Simulation summary

1. wurtzite AlN in P63mc, Mg on Al's site next to Si on Al's site, charge +1, spin 1/2, about C1 symmetry, nucleus: Al with 4 N at 1.86 to 1.91 Å, 1.91 Å from the atom with the most spin: DD-PBE0 on HSE06 geometries (remark: the isotropic part lacks core polarization) isotropic component of the aluminum-27 hyperfine interaction -26.0 MHz, axial part b of the aluminum-27 hyperfine interaction (A∥ = A_iso + 2b) 1.01 MHz
2. α-Al2O3 in R-3c, Mo interstitial, charge +1, spin 1/2, about Ci symmetry, nucleus: Al with 6 O at 1.84 to 1.97 Å, 3.69 Å from the atom with the most spin, mean of 2 alike: DD-PBE0 on HSE06 geometries (remark: the isotropic part lacks core polarization) isotropic component of the aluminum-27 hyperfine interaction 8.41 MHz, axial part b of the aluminum-27 hyperfine interaction (A∥ = A_iso + 2b) 0.81 MHz